Simulation summary

InGaO3 (R3c); DFT-r2SCAN; compression modulus 186 GPa
Ga₅AlP₂As₄ (Pm); MACE-MPA-0+D3(BJ) (machine-learned potential); compression modulus 81 GPa
Al₂CTe (R3m); SevenNet-l3i5 (machine-learned potential); compression modulus 66 GPa
NiCuAl₂ (Cm); DFT-PBE; compression modulus 134 GPa